Calculated properties

When Bi5CoFe4O15 (R3c) is calculated with DFT (r2SCAN) (remark: with spin-orbit coupling), the signed distance to the hull of all other phases (positive above) is 34 meV per atom.
When Y17Bi6GaO36 (No. 1) is calculated with r²SCANh (remark: with spin-orbit coupling), the signed distance to the hull of all other phases (positive above) is 128 meV per atom.
When YCuTe2 (No. 156) is calculated with DFT (r2SCAN), the signed distance to the hull of all other phases (positive above) is 30 meV per atom.
We ran r²SCAN+rVV10 on GdBiS3 (No. 62) (remark: with spin-orbit coupling) and found that its signed distance to the hull of all other phases (positive above) is 42 meV per atom.
When Bi15AlZr8O40 (No. 1) is calculated with r²SCANh (remark: with spin-orbit coupling), the signed distance to the hull of all other phases (positive above) is 89 meV per atom.
When PbTi2O5 (No. 59) is calculated with r²SCAN+rVV10 (remark: with spin-orbit coupling), the signed distance to the hull of all other phases (positive above) is 53 meV per atom.
We ran r²SCANh on Pb15Tm8MgSb8O48 (P1) (remark: with spin-orbit coupling) and found that its signed distance to the hull of all other phases (positive above) is 45 meV per atom.
When Nb2CBi2 (No. 166) is calculated with DFT (r2SCAN) (remark: with spin-orbit coupling), the signed distance to the hull of all other phases (positive above) is 56 meV per atom.